First-principles data

* adsorbed 2-propanol on a bare Cu(100) surface, intact molecule, surface coverage 0.99 nm^-2: vdW-DF2 d_min(O_ads-Cu_surf) 2.26 Å